When AuAl2 (Fm-3m) is measured, the density is 7.71 g/cm³ (fcc, X-ray density from lattice constant). At the PBEsol level, purple gold (AuAl₂) shows a crystallographic density Dx of 7.70 g/cc, an energy relative to competing phases of -151 meV atom⁻¹ and a density of states at the Fermi energy of 0.30 per eV per atom.

At the r²SCAN+U level, La₅W₂O₁₂ [C2/m] shows a Wulff shape elongation of 1.12, a flatness of the Wulff construction of 1.2, a surface area fraction of the dominant form on the equilibrium crystal shape of 52 %, an area-weighted mean surface energy from the Wulff construction of 0.88 J/m^2, a ΔEf (5 nm particle) of -3.183 eV per atom and a sphericity of the equilibrium crystal shape of 0.90.

According to r2SCAN, Re₄MnC₃ [P6̄m2] has a bulk modulus of 308 GPa.

According to HSE06, Zn12AuHf11O36 [P1] has a formation energy of -2.52 eV per atom.

At the r2SCAN level, Gd₂VO₂Se₂ [R3̄m] shows a maximum magnetic moment on an individual atom of 6.86 Bohr magnetons, a Js of 0.00 T and an energy gain of the FM state over the most stable alternative spin configuration of -25 meV per magnetic atom.

At the r2SCAN level, the (210) surface of MgRhP [Pnma] shows a surface energy of 1.07 J/m^2.

At the r²SCAN+U level, Ba2ZnNiO5 [Amm2] shows a modulus of rigidity (G) of 46 GPa and a tensile modulus of 117 GPa.

According to r2SCAN, calcite-type ScBO3 [R-3c] has a formation energy of -3.27 eV per atom.

At the r2SCAN level, Dy5Lu3Ir2In2 [F-43m] (remark: 4f moments left out) shows a net spin moment of 0.00 μ_B/atom.

At the HSEsol level, cubic CdO2 [Pa-3] shows a theoretical bandgap energy of 3.04 eV.

According to HSE06, Ba₃In₃Ge₂TaO₁₄ [P3] has a theoretical lowest direct bandgap of 4.44 eV, a theoretical SOC-corrected band gap of 4.41 eV, a crystallographic density Dx of 5.97 g/cc and an energy relative to competing phases of 16 meV atom⁻¹.

According to r2SCAN, the (100) surface of La₆Ni₂Bi [Immm] (spin-restricted) has a work function φ of 2.73 eV.